DFT results

According to HSE06 on r2SCAN geometries, an O atom (bonded to 2 In and 1 Zn; 3.11 Å from the defect) at an O vacancy (charge 0; the missing O was bonded to 2 In, 1 Ga and 1 Zn; nearest metals Zn at 1.7 Å, In at 2.1 Å, In at 2.1 Å, Ga at 2.5 Å and In at 3.3 Å) in a-InGaZnO (In:Ga:Zn = 1:2:1) (remark: such values missed their lab check; a learned potential made the glass) has a ¹⁷O quadrupole coupling constant (C_Q) of 4.75 MHz.
According to HSE06 on r2SCAN geometries, an O atom (neighbours In at 2.17 Å (which has 6 O), In at 2.19 Å (6 O), In at 2.35 Å (6 O), In at 2.40 Å (5 O); 3.86 Å from the defect) at an O vacancy (charge 0; the missing O was bonded to 4 In; nearest metals In at 1.8 Å, In at 2.0 Å, In at 2.4 Å, In at 2.7 Å and In at 3.6 Å) in amorphous In-Ga-Zn oxide (In:Ga:Zn = 4:1:1) (remark: such values missed their lab check; a learned potential made the glass; it may ionize in a larger cell) has a ¹⁷O quadrupole coupling constant (C_Q) of 2.33 MHz and a quadrupole asymmetry parameter η of 0.84.